Calculated properties

cuprite cuprous oxide, Rh-on-Cu substitution (Rh<sub>Cu</sub>), at the chemical-potential limit giving the lowest formation energy, Δμ(Rh) = -0.08 eV, Δμ(Cu) = 0 eV (elemental references) by r2SCAN with HSE06 band edges (remark: not checked against measurements) -> defect formation energy at the valence band maximum (q = +1) 0.47 eV, defect formation energy at the valence band maximum (q = 0) 1.29 eV, defect formation energy at the valence band maximum (q = -1) 2.94 eV, ΔH<sub>f</sub> (E<sub>F</sub> = E<sub>VBM</sub> + E<sub>g</sub>/2) 1.29 eV
bilayer of α-In2Se3-type Al2Se3 (fourfold side down) sliding from AbBcA BcCaB to AbBcA CaAbC stacking, anion positions in capital letters, lowest atomic plane first by r2SCAN+rVV10 (remark: not checked against measurements; rough, as the gap is nearly or fully closed; a change to the β form may be easier than sliding) -> sliding barrier (out of AbBcA BcCaB stacking) 14.96 meV per unit cell, sliding barrier per area (out of AbBcA BcCaB stacking) 1.230 meV/Å², sliding barrier (out of AbBcA CaAbC stacking) 12.07 meV per unit cell
hydroxylated bixbyite In<sub>2</sub>O<sub>3</sub>(111) with 3.4 bridging OH/nm², reaction O-H* + SnMe(NMe2)3 → O-SnMe(NMe2)2* + HNMe2 (first ligand exchange), surface cell area 1.78 nm² by transition-state theory on r2SCAN+rVV10 (remark: this method missed its lab check on barriers; a barrierless path may exist; the products lie above the transition state; the saddle may be that of another motion) -> decadic logarithm of the kinetic constant in 1/s for an intermediate crossing the barrier at 100 °C 11.1, decadic logarithm of the kinetic constant in 1/s for an intermediate crossing the barrier at 200 °C 11.4, decadic logarithm of the kinetic constant in 1/s for an intermediate crossing the barrier at 300 °C 11.7, decadic logarithm of the kinetic constant in 1/s for an intermediate crossing the barrier at 400 °C 11.8
AlN (aluminum nitride), B–Ge defect pair (B<sub>Al</sub>–Ge<sub>Al</sub>), net charge -1 e by DFT (r2SCAN) -> QTAIM charge of a single N atom 3.6 Å away from the defect centre -2.24 e, QTAIM charge of a single Al atom 3.7 Å away from the defect centre 2.41 e, N Bader charge (mean of 2 atoms, 3.7 Å from defect centre) -2.41 e, Al Bader charge (mean of 2 atoms, 3.8 Å from defect centre) 2.41 e, QTAIM charge of a single Al atom 4.0 Å away from the defect centre 2.41 e, Al Bader charge (mean of 2 atoms, 4.3 Å from defect centre) 2.41 e
amorphous gallium zinc oxide with an atomic Ga:Zn ratio of 1:5, O vacancy holding one H (charge 0; as H on metal; the missing O was bonded to 4 Zn; nearest metals Zn at 1.8 Å, Zn at 1.9 Å, Zn at 2.1 Å, Zn at 2.4 Å and Zn at 3.6 Å) by LAK on r2SCAN geometries (remark: not checked against measurements; a learned potential made the glass; this form is never the stable one in HSE06) -> second-moment width √M<sub>2</sub> of the full In, Ga and H ESR hyperfine envelope 1.5 mT, standard deviation of the full EPR spectrum due to In, Ga and H hyperfine splittings excluding the largest-contributing nucleus 1.1 mT, spin participation ratio (as a fraction of a cell of about 150 atoms) 0.057
cubic PtAl<sub>2</sub> (platinum dialuminide) (space group Fm-3m, No. 225), fluorite-type, under 8 GPa hydrostatic compression by DFT (r2SCAN) -> a 5.801 angstrom [experiment: PtAl2 (cF12, Fm-3m) at ambient pressure: a = 5.92 Å]
NiAl(100) slab with one In atom substituted at the Ni site 4.3 Å below its Al-terminated surface by r2SCAN+rVV10 on rescaled rev-vdW-DF2 geometries (remark: the same calculation in rev-vdW-DF2 missed its lab check on pure metals; the clean slab may be magnetic) -> ΔE for host + InH<sub>3</sub>(g) → host with In replacing one Ni + 3/2 H<sub>2</sub>(g) + Ni(s, ferromagnetic) 1.21 eV
Zn<sub>2</sub>SnO<sub>4</sub> (P<sub>4122</sub>) doped to 1.5×10²¹ cm⁻³ with Ti on the Zn sublattice (6.25% of sites), neutral dopant in a periodic supercell, site coordinated by 6 O, undoped r2SCAN lattice parameters, site symmetry 2, without SOC by LAK on r2SCAN geometries (remark: not checked against measurements; one dopant per cell can't show mixed charge states) -> number of delocalised electrons contributed per dopant 1
Si(100)-(2×1) with every dimer capped by one OH and one H, the OH groups aligned on one side of the row, O atom (in a molecule with no bond to the surface; bonded to H and C; donating an H bond to O) of intact adsorbed CF3COOH, adsorption density 0.85 nm⁻² by r2SCAN ΔSCF on r2SCAN+rVV10 geometries (remark: the surface is metastable, as it has a lower form; at best metastable, as a reacted form is lower; less sure, as electrons probably drifted into a level that the hole pulls down) -> O 1s binding energy (referenced to the vacuum level of the adsorbate-free surface, calibrated to one measured line) 538.61 eV
HCHO* → CH<sub>2</sub>* + O* on Ir(111) at a MeCp precoverage of 1.9 nm⁻², 1.61 nm² surface supercell by rev-vdW-DF2 (remark: this method missed its lab check on clean surfaces' barriers; any barrier to entering the layer is left out) -> transition-state energy referenced to the vapour-phase reactant -0.01 eV
amorphous HfO2 on amorphous InGa3Zn2O8, O atom (bonded to 1 H at 0.97 Å, 1 Zn at 2.02 Å, 1 In at 2.18 Å and 1 Hf at 2.30 Å; bonded to the added H; 0.1 Å into the amorphous InGa3Zn2O8 from the interface) at a Ga vacancy with added H (charge +1; spin moment 1 μB; 1.4 Å into the amorphous InGa3Zn2O8 from the interface) in a stack by PBEsol ΔSCF on HSE06 geometries (remark: atoms' shifts narrowly missed their lab check; one small model of the interface; includes a wider rearrangement of the stack; atoms move off their sites; the passivant doesn't stay bonded at the defect) -> O 1s initial-state shift referenced to the same atom without the defect 1.37 eV, final-state (screening) contribution to the O 1s binding energy shift relative to the same atom in the defect-free structure 0.69 eV
α-Al2O3 (space group R-3c), C on Al's site next to Si on Al's site, charge +1, C3 symmetry, local vibrational mode: the only one, 2-fold degenerate by PBEsol at r2SCAN's lattice (remark: its lab check passed, but had no case like this) -> harmonic frequency ω 1112 1/cm
shorted parallel-plate capacitor made of (0001)-oriented WZ Al<sub>0.67</sub>Sc<sub>0.33</sub>N and (111)-oriented, titanium-terminated TiN electrodes, 8 cation planes thick, ordered alloy with zigzag chains of the rarer cation, rock-salt TiN strained to fit the film, single domain, with In in place of all the outermost cations at its top interface, polarized toward the top interface by LDA on r2SCAN+rVV10 geometries (remark: not checked against measurements; the electrode is strained by up to 5.6%; an interface reacted) -> electric field across the film thickness (negative when opposing the polarisation) 2.8 MV/cm
β-Si3N4(0001) with 6.0 NH2 and 6.0 NH per nm², band of the wag of NH2 bonded to Hf and Si (mixed with the twist of NH2 bonded to Hf and Si; the highest in wavenumber of 4 such; one mode per cell) at the reacting site after the step N-H* + HfI4 → N-HfI3* + HI, 1.5 nm² cell by DFT (PBEsol) (remark: not checked against measurements; the product may have lower forms) -> absolute IR intensity A per cell (E-field perpendicular to the surface) 43 km/mol
conversion of surface-bound H<sub>2</sub>O to surface-bound OH and one H adatom on Ru(10-15) with acac preadsorbed at an areal density of 1.8 nm⁻², 1.69 nm² cell, acac: acetylacetonate by harmonic transition-state theory on rev-vdW-DF2 (remark: this method missed its lab check on clean surfaces' barriers; any barrier to entering the layer is left out) -> log10 of the probability of reaction per impinging gas molecule at 300 °C, provided the layer does not block it -1.1
the reaction CH3CH2I* → C2H5* + I* on Mo(110) precovered with 2.3 (Cp) per nm², 1.75 nm² cell by harmonic transition-state theory on rev-vdW-DF2 (remark: this method missed its lab check on clean surfaces' barriers; any barrier to entering the layer is left out) -> log10 of the probability of reaction per impinging gas molecule at 300 °C, provided the layer does not block it 0.0
dissociative ionization of gaseous TaF<sub>4</sub>(NiPr<sub>2</sub>) by electron impact to give TaF<sub>4</sub>, rearranged NiPr<sub>2</sub>⁺ and 2 outgoing electrons by B2GP-PLYP-D3(BJ)//ωB97X-D3(BJ) (remark: not checked against measurements) -> thermodynamic threshold energy at 0 K 8.58 eV
MgO (magnesium oxide), Na–Na defect pair (Na<sub>Mg</sub>–Na<sub>Mg</sub>), charge -1, spin 1/2, about C2v symmetry, nucleus: Na with 6 O at 2.21 to 2.30 Å, part of the defect, 2.3 Å from the atom with the most spin, mean of 2 alike by hybrid DFT (HSE06) (remark: HSE06, which gave the structure, may spread the hole too far; the isotropic part lacks core polarization) -> ²³Na HFC principal value A<sub>i</sub> (smallest in magnitude) -2.52 MHz, ²³Na HFC principal value A<sub>i</sub> (middle in magnitude) -11.2 MHz, ²³Na A-tensor eigenvalue with the largest absolute value -11.3 MHz
C vacancy near the Al<sub>2</sub>O<sub>3</sub>/4H-SiC(0001) interface, Si-coordinated site (CN = 4) in 4H-SiC, d = 1.4 Å from interface 1, (0001) Si face in contact with Al<sub>2</sub>O<sub>3</sub> by hybrid DFT (HSE06) (remark: one site in one model; the defect moves or rebonds away from this site; not converged with the cell's size; this method missed its lab check) -> Fermi level above the 4H-SiC VBM at which charge states +4 and +2 have equal formation energy 0.27 eV, +4/+2 charge-transition level with respect to the 4H-SiC CBM, positive below it 2.86 eV, (+4/+2) charge transition level above the a-Al<sub>2</sub>O<sub>3</sub> VBM 1.86 eV, depth of the (+4/+2) defect level below the conduction band edge of amorphous Al<sub>2</sub>O<sub>3</sub> 3.58 eV
the reaction Cu(CH3C(CH2)CH3)* → Cu* + CH3C(CH2)CH3* on Al/Cu-terminated η2-CuAl(001) (axes b < c < a) by rev-vdW-DF2 -> length of the breaking Cu-C bond in the transition state 3.35 angstrom, abs(ν<sub>imag</sub>) at the TS, rigid slab 56 1/cm, transition-state net Bader charge of the adsorbate -0.75 e, zero-point energy correction to the forward activation energy -0.03 eV
bare Ti(0001), ordered monolayer of the amine C4H11N (R-NH2 → RNH2*, R = butyl), 3.85 molecules per nm², 2 per cell by BEEF-vdW on rev-vdW-DF2 geometries (remark: not checked against measurements; r2SCAN+rVV10's magnetism here may be an artefact) -> bare-surface work function Φ<sub>0</sub> 4.53 eV
abstraction In(CH<sub>3</sub>)<sub>3</sub>(g) + O(g) → In(CH<sub>2</sub>)(CH<sub>3</sub>)<sub>2</sub>(g) + OH(g) by PBE0-D3(BJ)//ωB97X-D3(BJ) -> heat of reaction ΔH at 298 K -15.6 kJ/mol
tetragonal NbP (niobium phosphide) (space group I4<sub>1</sub>md, No. 109), freestanding 1.84-nm-thick (100)-oriented thin film, 11-layer slab by DFT (r2SCAN) (remark: magnetic here, unlike the bulk, perhaps spuriously) -> optimized spacing between layers 1 and 2, counted from the top surface 1.574 angstrom, optimized spacing between layers 2 and 3, counted from the top surface 1.704 angstrom, optimized spacing between layers 3 and 4, counted from the top surface 1.668 angstrom
otherwise clean GaP(001)-2×4 with mixed dimers, reaction AsH2C(CH3)3(g) + CH3* → AsHC(CH3)3* + CH4(g) (exchange with a surface group; the molecule's H atom bonds to the surface group's C atom, and the rest of the molecule stays on the surface) at a surface Ga atom, a neighbouring P bears H, 2.36 nm² cell by r2SCAN+rVV10 (remark: its k-points omit Γ, so the gap may be too wide) -> vacuum-aligned lowest empty level of the slab after reaction and purge of any gaseous product -3.39 eV